InNbO4 in P2/c, Zr substituting for In, 1 in 4; DFT-r2SCAN (remark: doubtful: the moment doesn't fit the electron count, so bands are partly filled on this k-mesh); M_tot per cell 0.506 μB; largest local spin magnetic moment μ_spin 0.082 μB
Fe5B2Si in #69, Al substituting for Si, 1 in 4; DFT-HSE06; DOS within ~0.4 eV of EF 0.283 states/eV per atom; spin polarisation near the Fermi level -34.96 %; M_tot per cell 48.95 μB; largest local spin magnetic moment μ_spin 2.797 μB
K5Na3O4 in #44; DFT-HSE06; average distance d_avg from Na to the 3 nearest atoms 2.356 angstrom
HfZrNbS6 in #149, nanosheet, 2 layers; r2SCAN+D3(BJ); DOS within ~0.2 eV of EF 0.495 states/eV per atom